{"formula": "InBiO2", "sg": "P63/mmc", "case": "-3.6% biaxial strain in the (11-20) plane", "xc": "optB88-vdW", "mean atomic volume [Å3/atom]": 16.6}
{"formula": "CdTiBr₆", "sg": "R3̄", "xc": "r²SCAN", "mean atomic volume [Å3/atom]": 28.3}
{"formula": "TaMnIrAl", "sg": "F-43m", "xc": "LDA", "mean atomic volume [Å3/atom]": 13.6}
{"formula": "V₂MoMn", "sg": "F4̄3m", "xc": "r²SCAN", "mean atomic volume [Å3/atom]": 13.0}